Computed values

Al2O3 (space group Cm)
functional: DFT-HSE06
high-frequency dielectric constant: 2.81
frequency of the lowest-lying optic mode at the zone centre: 48 cm⁻¹
ω_max(Γ) with LO–TO splitting: 998 cm⁻¹
lab value: Al2O3 (phase not stated): electronic permittivity 3.05

CaV2O4 (space group P-1, no. 2)
functional: r²SCAN+U
modulus of rigidity (G): 61 GPa
modulus of elasticity in tension: 156 GPa